HgCd$_{2}$MgS$_{4}$ (Cm, no. 8) / DFT-PBEsol / mean distance d$_{avg}$ of the 4 nearest atoms from the S site 2.511 Å
HfZr3S8 (C2/m) / DFT-r2SCAN / mean distance d$_{avg}$ of the 4 nearest atoms from the S site 2.711 Å